Simulation summary

## Pd5SiP (space group P4/mmm), lattice parameters set to Ni5SiP values
HSE12 results
average DOS within approximately ±0.2 eV of the Fermi level: 0.229 states/eV per atom

## ZrSeTe (space group C2/m), -1.6% uniaxial strain along [100]
DFT-HSE06 results
remark: doubtful
computed minimum vertical band gap: 0.468 eV